| compound | space group | method | near-Fermi-level density of states (DOS, window half-width ≈ 0.4 eV) [states/eV per atom] |
|---|---|---|---|
| Pt₃NiAl₂ | C2/m, monoclinic | GGA-PBEsol | 0.412 |